Calculated properties

DFT-PBEsol run on Ti2SrBaO6 (space group P4/mmm) finished: heat of formation = -3.25 eV atom⁻¹
DFT (r2SCAN) run on W2VN3 (space group R32), R32 ordered phase, 58% dissimilar pairs (remark: doubtful: it includes the strain energy of another functional's geometry) finished: heat of formation = -0.65 eV atom⁻¹